When Ti(0001) with adsorbed NF3 and no other surface species or termination layer (coverage 0.84 per nm², reacted: split into N (on Ti) and 3 × F (on Ti), 3 F-N bonds opened) is calculated with vdW-DF2 (remark: the same calculation in r2SCAN+rVV10 missed its lab check; other products may be lower), the reactive adsorption energy relative to the gas-phase molecule (negative = exothermic) is -18.62 eV. We ran r²SCAN+rVV10 on tetragonal P42/nmc ZrO2 co-doped with Nb on 3.12% of cation sites and N on 1.56% of anion sites (stress-free, one quasi-random Zr31NbO63N cell) and found that its mean qB(Nb) is 2.72 e, its mean qB(Zr) is 2.70 e, its mean qB(O) is -1.35 e and its mean qB(N) is -1.55 e. When the reaction Ru(tmm)(CO)3 → Ru(tmm)(CO)2* + CO* (Ru(tmm)(CO)3 = tricarbonyl(trimethylenemethane)ruthenium) at a full inhibitor layer of ethanol (bound by EtOH → C2H5O* + ½ H2; 4.7 per nm²) on bare Cu(111) (1.48 nm² cell) is calculated with optB88-vdW//r²SCAN+rVV10 (remark: not checked against measurements; the inhibitors move aside, over an unknown barrier; the top may be a constrained point on the way into the layer), the ETS relative to the separated reactants is 1.09 eV, the activation energy from the adsorbed state is 1.58 eV and the increase in TS energy caused by the inhibitor, relative to the uninhibited surface, each at its best site is 1.13 eV. When atomic fluorine adsorbed on the Mo–Si termination of A15-structured Mo3Si(100) at one atom per cell (95 Å² surface cell) is calculated with PBEsol + Boltzmann transport (remark: the same calculation in r2SCAN missed its lab check on pure metals), the diffuse scattering fraction 1 - p (0 for specular scattering) is 0.342, the one surface's contribution to (ρ − ρ0)d in a thick film, averaged over all current directions is 6.78 μΩ cm nm, the single-surface contribution to Δρ·d in a thick film with current along the better-conducting of two orthogonal in-plane axes is 6.71 μΩ cm nm, the additional resistivity × thickness (Δρ·t) due to one surface of a thick film, with current flowing along the higher-resistance of two perpendicular surface axes is 6.85 μΩ cm nm, the cross section for diffuse scattering per defect is 21.2 Å² and the defect-induced increase in the resistivity-thickness product, scaled to a defect density of 1 nm⁻² is 4.21 μΩ cm nm. We ran DFT-HSE06 on N on O's site in amorphous In-Ga oxide (In:Ga = 3:1) (at an O site originally bonded to Ga at 1.91 Å, In at 2.20 Å, In at 2.21 Å, In at 2.33 Å, Fermi level at the conduction band minimum, against ½N2 and ½O2) (remark: a learned potential made the glass; not checked against measurements, and a related check on crystals missed; a single hole may be bound too weakly; one site in one model) and found that its formation energy in charge state 0 is 4.99 eV. When an In atom (neighbours O at 2.13, 2.13, 2.14, 2.16, 2.22 and 2.44 Å; nearest metal Zn at 3.02 Å; 3.61 Å from the defect) at an O vacancy (charge +1; the missing O was bonded to 3 Ga; nearest metals Ga at 1.8 Å, Ga at 1.9 Å, Ga at 2.1 Å, Zn at 2.7 Å and Ga at 3.6 Å) in amorphous In-Ga-Zn-O (In:Ga:Zn = 1:2:1) is calculated with LAK on r²SCAN geometries (remark: a learned potential made the glass; this form is never the stable one in HSE06), the s-orbital spin population in the atom's PAW sphere is 0.001 electrons, the p-electron spin moment of the atom within its PAW sphere is 0.002 electrons and the local d spin magnetization in the PAW sphere is 0.001 electrons. We ran r²SCAN+rVV10 on HF/SiO2(0001) (α-quartz, 3.5 molecules nm⁻² adsorbed on the clean siloxane-bridged surface) (1.44 nm² cell) (remark: a rebuilt layer, which a real surface needn't reach) and found that its mean Bader charge before modification of surface Si bonded to 1 F of the added atoms is 3.35 e, its average Bader charge on surface Si atoms with 1 added F, after surface modification is 3.37 e, its average backbond length to O before the modification for surface Si bound to 1 of the added F (intact backbonds only) is 1.605 Å and its dbb(Si–O), mean over intact back bonds, after modification, surface Si bonded to 1 added F is 1.611 Å. When an O atom (bonded to 4 Ga; 2.78 Å from the defect) at an O vacancy (charge 0; the missing O was bonded to 3 Ga; nearest metals Ga at 1.6 Å, Ga at 1.7 Å, Ga at 2.4 Å, Ga at 2.8 Å and Ga at 3.2 Å) in amorphous In-Ga-Zn oxide (In:Ga:Zn = 1:4:1) is calculated with DFT-r2SCAN (remark: such values missed their lab check; a learned potential made the glass), the ¹⁷O NMR quadrupolar coupling parameter C_Q is -2.56 MHz and the quadrupole asymmetry parameter η is 0.45. We ran DFT-r2SCAN on an In atom (neighbours O at 2.02, 2.03, 2.05, 2.21 and 2.44 Å; nearest metal Ga at 3.14 Å; 4.86 Å from the defect) at an O vacancy (charge +1; the missing O was bonded to 2 In and 2 Ga; nearest metals Ga at 1.9 Å, In at 2.1 Å, Ga at 2.5 Å, In at 2.6 Å and Ga at 3.4 Å) in low-density amorphous InGaZnO4 (5.53 g/cm³) (remark: not checked against measurements; a learned potential made the glass; this method's Ga and In couplings were 30 to 70% too small in two measured radicals; the isotropic part lacks core polarization; this form is never the stable one in HSE06) and found that its ¹¹⁵In hyperfine tensor average (Axx + Ayy + Azz)/3 is 137 MHz, its ¹¹⁵In hyperfine coupling tensor principal component (smallest in magnitude) is 134 MHz, its second-strongest principal hyperfine coupling to the indium-115 nucleus is 134 MHz and its strongest principal hyperfine coupling to the indium-115 nucleus is 143 MHz. When a cluster of 2 Ni atoms on the bare AlN(10-10) surface (lowest form found, unreacted with the surface) is calculated with DFT-PBEsol (remark: the same calculation in r2SCAN+rVV10 missed its lab check), the per-atom dissociation energy of the supported cluster into isolated adatoms is 0.55 eV, the detachment energy of one atom to an isolated adatom is 1.11 eV, the energy per metal atom referenced to the bulk phase of the metal is 1.57 eV and the cluster binding energy per atom with respect to atoms in vacuum (> 0 if bound) is 3.89 eV. We ran transition-state theory on rev-vdW-DF2//r²SCAN+rVV10 (no better than guessing on published processes) on the initial uptake of RuO4 after the inhibitor butanethiol (100 Pa; a full layer wherever it stays) on uncovered Cu(111) compared with a SiOCH surrogate, methylated amorphous SiO2 carrying 2.8 Si-bound CH3 and 1.4 OH per nm² (precursor at 10 Pa) (remark: this method missed its lab check on sticking probabilities; first steps on ideal surfaces, not a film's selectivity; one patch of a glass that a learned potential made; the slab may have a lower form; this approach missed its lab check on selectivity; uptake on Cu(111) is rough; uptake on SiOCH may be too low) and found that its log10 of the uptake rate ratio of Cu(111) to SiOCH at 150 °C is 4.4 and its log10 of the uptake rate ratio of Cu(111) to SiOCH at 250 °C is 3.5. We ran transition-state theory on RPBE//r²SCAN+rVV10 on the reaction GeH3* + H* → GeH2* + H2(g) (elimination from an adsorbed fragment; the group's H leaves with the other site's H) at neighbouring atoms of two dimers in one row (Ge-GeH3 and Ge-H) on otherwise H-passivated Si(001)-2×1 surface (2.36 nm² cell) (remark: not checked against measurements) and found that its common logarithm of the reaction rate constant over the barrier (s⁻¹) at T = 400 °C is -0.2, its common logarithm of the reaction rate constant over the barrier (s⁻¹) at T = 600 °C is 3.3, its common logarithm of the reaction rate constant over the barrier (s⁻¹) at T = 800 °C is 5.4 and its common logarithm of the reaction rate constant over the barrier (s⁻¹) at T = 1000 °C is 6.9. We ran rev-vdW-DF2 on O in place of one Ni atom 0.3 Å below the Ni/Si-terminated NiSi(111) surface (axes b < a < c, O relaxes off the site) and found that its height of the oxygen atom over the uppermost atoms of the pristine surface is 0.97 Å, its O displacement from the ideal lattice site is 1.75 Å, its shortest O–Si distance is 1.68 Å, its AIM atomic charge q_O is -1.57 e and its Δr_max (host atoms) is 0.66 Å. We ran transition-state theory on rev-vdW-DF2//r²SCAN+rVV10 on the reaction [C4H4N]* + HfCl4 → Cl* + [C4H4N]HfCl3 at a full inhibitor layer of pyrrole (bound by pyrrole + OH* → C4H4N* + H2O; 3.3 per nm²) on amorphous HfO2 with 6.7 OH per nm² (1.19 nm² cell, gas at 10 Pa) (remark: not checked against measurements; in the adsorbed product the ligand only bridges to the surface; one patch of a glass that a learned potential made; other bonds change too; with estimated vibrations) and found that its Arrhenius activation energy for desorption of the gaseous product at 250 °C is 0.71 eV and its base-10 logarithm of the product desorption rate constant in s⁻¹ at 250 °C is 12.4. We ran LAK + Landauer transport on the Σ33 (441)[1-10] symmetric tilt grain boundary in rock-salt TiN (remark: the same calculation in r2SCAN missed its lab check on pure metals' clean boundaries) and found that its specific resistance (resistance × area) is 0.717 fΩ m², its mean electron reflectivity is 47.8 % and its area-normalised Landauer conductance, G/A is 0.6674 ×10¹⁵ S/m². When an O atom (bonded to C; one of 2 alike) of intact adsorbed CoCp(CO)2 on p(2×2) asymmetric-dimer reconstruction of clean Si(100) (coverage 0.85 per nm²) is calculated with PBEsol ΔSCF on r²SCAN+rVV10 geometries (remark: not checked against measurements; partly dissociated, with a bond stretched by over 18%; less sure, as electrons probably drifted into a level that the hole pulls down), the core-level O 1s binding-energy shift (relative to O bonded to C in gaseous CoCp(CO)2) is -0.63 eV. We ran LAK on r²SCAN geometries on interstitial H (charge 0; with a neutral H atom or a hole on O) in amorphous Ga-Zn oxide (Ga:Zn = 2:1) (remark: not checked against measurements; a learned potential made the glass; such forms are almost never the stable ones; some sites aren't minima in HSE06) and found that its average overall EPR linewidth (standard deviation) from In, Ga and H hyperfine interactions for 4 sites is 14.5 mT, its total In, Ga and H hyperfine broadening of the ESR signal (1σ), lowest of 4 sites is 7.7 mT, its second-moment width √M2 of the whole EPR spectrum from In, Ga and H hyperfine couplings (highest of 4 sites) is 17.0 mT and its SD (1σ) of the rms width of the whole EPR hyperfine pattern (In, Ga and H nuclei, 4 sites) is 4.6 mT. When XeF2 adsorbed on fluorinated α-Al2O3(0001), with 15.3 bridging F per nm² (coverage 0.73 per nm², intact) is calculated with r²SCAN+rVV10, the smallest interatomic distance between non-bonded adsorbate Xe and surface F atoms is 3.24 Å and the largest Δd(Xe-F) on adsorption is 0.007 Å. We ran r²SCAN on r²SCAN+rVV10 geometries on a surface Si atom (bonded to 3 Co and 2 Si, and to Cl and Hf of the adsorbate; level with the adsorbate-free surface's top heavy atom; one of 2 alike) beside intact adsorbed HfCl4 on pristine CoSi2(111) terminated by a complete Si–Co–Si triple layer (coverage 0.91 per nm²) (remark: at best metastable, as a reacted form is lower) and found that its atoms-in-molecules (AIM) charge on Si in the ground state is 0.73 e and its Bader charge of Si with the core hole (hole charge included) is -0.19 e. We ran r²SCAN+rVV10 on the reaction H* + H* → H2(g) (recombinative desorption) at neighbouring atoms of two dimers in one row (Ge-H and Ge-H) on H-covered Ge(001)-2×1, with one Ga atom as the first atom's partner in its dimer (no H on Ga, 2.56 nm² cell) and found that its E_ZPE(TS) − E_ZPE(initial state) is -0.09 eV and its change in zero-point energy on reaction to the separated products is -0.13 eV. When the gas-phase reaction AlH2(NH2) → AlH(NH2) + H is calculated with ωB97M(2)//PBE0-D3(BJ) (remark: not checked against measurements), the reaction enthalpy for bond cleavage at 298 K is 361.1 kJ/mol. When gaseous SnO(OH) (name: hydroxooxotin) is calculated with PBE0-D3(BJ)//ωB97X-D3(BJ) (remark: not checked against measurements), the first vertical ionization energy is 10.10 eV, the IE_ad (rearranged cation structure) is 8.79 eV, the vertical EA is 2.33 eV, the adiabatic electron affinity EA_ad is 2.63 eV and the VDE of the anion is 2.84 eV. When N(CH3)2 transfer from adsorbed CpAl(N(CH3)2)2 to the Al/Sc-terminated Al3Sc(111) surface to leave adsorbed CpAl(N(CH3)2) is calculated with optB88-vdW//rev-vdW-DF2 (remark: this method puts whole depositions too far uphill), the reaction energy relative to isolated adsorbed species, without coadsorbate interactions is -0.07 eV. When the gas-phase dissociation InMeBr⁻ → InBr⁻ + CH3 is calculated with ωB97M-V//ωB97X-D3(BJ) (remark: not checked against measurements), the E_diss at 0 K is 2.27 eV.